[r2SCAN] amorphous In-Ga-Zn-O (In:Ga:Zn = 10:1:1), Ga atom (bonded to 5 O; 3.99 Å from the defect) at an O vacancy holding one H (charge -1; as H on metal; the missing O was bonded to 3 In and 1 Zn; nearest metals In at 1.7 Å, In at 2.0 Å, In at 2.3 Å, In at 3.5 Å and In at 3.9 Å) (remark: not checked against measurements; a learned potential made the glass; it may ionize in a larger cell; metals trap two of the electrons, and in HSE06 such forms are almost never as stable as charge +1; without the cell's charged background, about 0.2 eV higher per unit of positive charge; with the core hole its sign may differ): Ga 1s binding energy shift in the initial-state approximation, relative to the Ga mean in the pristine film = 0.30 eV, initial-state Ga 1s core-level shift (CLS) from the same atom's binding energy in the pristine structure = 0.06 eV
[optB88-vdW//rev-vdW-DF2] the reaction AlH(CH3)2Cl* + RuCl3* → Al(CH3)2Cl* + RuHCl3* on Al-terminated RuAl(100) (remark: this method puts whole depositions too far uphill; a bond is so stretched that an adsorbate may be little more than its pieces): reaction energy at infinite separation of the adsorbed species = -0.44 eV
[HSE06] 3C-silicon carbide in #216, As_i center, charge state +1, 2 unpaired electrons (remark: rough, as a distortion around the defect is nearly unstable): k_stretch(As–Si) for the 3 nearest Si atoms = 15.5 eV/Å², k_stretch(As–Si) for the 4th nearest Si = 13.8 eV/Å²
[LAK on r²SCAN geometries] InGaZnO4 in a low-density amorphous state at 4.75 g/cm³, Zn atom (bonded to 4 O; 2.36 Å from the defect) at interstitial H (charge -1; as H on metal; nearest metals Ga at 1.6 Å, Zn at 2.4 Å, Ga at 3.3 Å, Zn at 3.4 Å and Zn at 3.5 Å) (remark: such values missed their lab check; a learned potential made the glass; usually not the lowest form at this charge): ⁶⁷Zn quadrupole coupling constant (C_Q) = -28.0 MHz
[PBEsol ΔSCF on r²SCAN+rVV10 geometries] Si(100)-(2×1), with one OH and one H on each dimer, and every OH on the same side of the row, C atom (in a molecule with no bond to the surface; bonded to H, O and 2 C) of intact adsorbed iPrOH, coverage 0.85 per nm²: BE(C 1s) relative to E_vac of the surface prior to adsorption (single-line experimental calibration) = 290.94 eV
[ωB97X-D3(BJ)] gaseous TaF(NH2)⁻, triplet, anion of: amidofluorotantalum (remark: a ground state's spin is unsure): Ta–F distance = 1.938 Å, Ta–N distance = 2.033 Å, ∠F–Ta–N = 167 degrees
[r²SCAN-D4//ωB97X-D3(BJ)] gas-phase dissociation SiMe3(dmae) → SiMe3 + dmae, dmae: 2-dimethylaminoethoxo (remark: not checked against measurements): ΔE_diss(0 K) = 4.49 eV
[scalar-relativistic r²SCAN] single gas-phase pair of neutral H and Cs atoms, lowest state found, E(AB) − E(A) − E(B) (remark: not checked against measurements): interaction energy at a separation of 2 Å = -1.347 eV